periclase (magnesium oxide), vacancy–Ga complex (v_Mg–Ga_Mg), charge +2, spin 3/2, about C2v symmetry, nucleus: Mg with 6 O at 2.03 to 2.20 Å, 4.78 Å from the atom with the most spin, mean of 2 alike by PBEsol on HSE06 geometries (remark: the isotropic part lacks core polarization) => isotropic ²⁵Mg hyperfine coupling a 0.81 MHz, axial ²⁵Mg hyperfine coupling b (A∥ = a + 2b) -0.16 MHz
HfZrO4 (HZO) (No. 7), Ti–Mg complex (Ti_Hf–Mg_Hf), polar orthorhombic phase, Hf and Zr in alternate (001) planes, charge -1, spin 1/2, about C1 symmetry, nucleus: Mg with 6 O at 2.08 to 2.34 Å, part of the defect, 2.1 Å from the atom with the most spin by PBEsol on HSE06 geometries (remark: this charge is never the stable one; the isotropic part lacks core polarization) => isotropic ²⁵Mg hyperfine coupling a 2.71 MHz, axial ²⁵Mg hyperfine coupling b (A∥ = a + 2b) -0.18 MHz
β-silicon nitride (No. 176), Mg–Ge complex (Mg_Si–Ge_Si), charge -1, spin 1/2, about Cs symmetry, nucleus: Mg with 4 N at 1.92 to 2.00 Å, part of the defect, 2.0 Å from the atom with the most spin by r2SCAN on HSE06 geometries (remark: the isotropic part lacks core polarization) => isotropic ²⁵Mg hyperfine coupling a 2.81 MHz, axial ²⁵Mg hyperfine coupling b (A∥ = a + 2b) -0.14 MHz
4H-silicon carbide (No. 186), Mg–Be complex (Mg_Si–Be_Si), 4H polytype, charge -1, spin 1/2, on the hexagonal site of Si and the hexagonal site of Si, about C1 symmetry, nucleus: Mg with 4 C at 2.06 to 2.19 Å, part of the defect, 2.17 Å from the atom with the most spin by r2SCAN on HSE06 geometries (remark: may be spin-contaminated; the isotropic part lacks core polarization) => isotropic ²⁵Mg hyperfine coupling a 4.47 MHz, axial ²⁵Mg hyperfine coupling b (A∥ = a + 2b) 2.26 MHz
α-alumina, Mg–Mg complex (Mg_Al–Mg_Al), charge -1, spin 1/2, about C1 symmetry, nucleus: Mg with 6 O at 1.95 to 2.06 Å, part of the defect, 2.02 Å from the atom with the most spin by PBEsol on HSE06 geometries (remark: the isotropic part lacks core polarization) => isotropic ²⁵Mg hyperfine coupling a 1.42 MHz, axial ²⁵Mg hyperfine coupling b (A∥ = a + 2b) -0.21 MHz
beta-Ga2O3 (C2/m), Mg on Ga's site next to Zn on Ga's site, charge 0, spin 1, on the Ga site with 4 O at a mean 1.84 Å and the Ga site with 6 O at a mean 2.00 Å, about C1 symmetry, nucleus: Mg with 6 O at 2.01 to 2.13 Å, part of the defect, 2.07 Å from the atom with the most spin by DD-PBE0 on HSE06 geometries (remark: the ground state is unsure; the isotropic part lacks core polarization) => isotropic ²⁵Mg hyperfine coupling a 1.09 MHz, axial ²⁵Mg hyperfine coupling b (A∥ = a + 2b) -0.14 MHz
wurtzite aluminum nitride (No. 186), Mg–Hf complex (Mg_Al–Hf_Al), charge +1, spin 1/2, about Cs symmetry, nucleus: Mg with 4 N at 1.99 to 2.18 Å, part of the defect, 2.18 Å from the atom with the most spin by r2SCAN on HSE06 geometries (remark: the isotropic part lacks core polarization) => isotropic ²⁵Mg hyperfine coupling a 6.37 MHz, axial ²⁵Mg hyperfine coupling b (A∥ = a + 2b) -1.93 MHz
wurtzite ZnO (P63mc), Cu on Zn's site next to Mg on Zn's site, charge +1, spin 1, about C1 symmetry, nucleus: Mg with 4 O at 1.95 to 1.97 Å, part of the defect, 3.29 Å from the atom with the most spin by r2SCAN on HSE06 geometries (remark: the isotropic part lacks core polarization) => isotropic ²⁵Mg hyperfine coupling a 0.40 MHz, axial ²⁵Mg hyperfine coupling b (A∥ = a + 2b) -0.10 MHz
rutile titanium dioxide, Mg–F complex (Mg_Ti–F_O), charge 0, spin 1/2, about C1 symmetry, nucleus: Mg with 1 F at 2.01 Å and 5 O at 2.02 to 2.06 Å, part of the defect, 2.06 Å from the atom with the most spin by DFT-HSE06 (remark: this charge is never the stable one; the isotropic part lacks core polarization) => isotropic ²⁵Mg hyperfine coupling a 2.53 MHz, axial ²⁵Mg hyperfine coupling b (A∥ = a + 2b) -0.28 MHz
monoclinic zirconia, Ti–Mg complex (Ti_Zr–Mg_Zr), charge -1, spin 1/2, about C1 symmetry, nucleus: Mg with 6 O at 2.10 to 2.27 Å, part of the defect, 2.17 Å from the atom with the most spin by DD-PBE0 on HSE06 geometries (remark: this charge is never the stable one; the isotropic part lacks core polarization) => isotropic ²⁵Mg hyperfine coupling a 2.22 MHz, axial ²⁵Mg hyperfine coupling b (A∥ = a + 2b) -0.26 MHz
baddeleyite-type hafnium oxide, Mg–F complex (Mg_Hf–F_O), charge 0, spin 1/2, on the O site with 3 Hf at a mean 2.08 Å, about C1 symmetry, nucleus: Mg with 1 F at 2.07 Å and 6 O at 2.13 to 2.40 Å, part of the defect, 2.17 Å from the atom with the most spin by DD-PBE0 on HSE06 geometries (remark: this charge is never the stable one; the isotropic part lacks core polarization) => isotropic ²⁵Mg hyperfine coupling a 2.10 MHz, axial ²⁵Mg hyperfine coupling b (A∥ = a + 2b) -0.26 MHz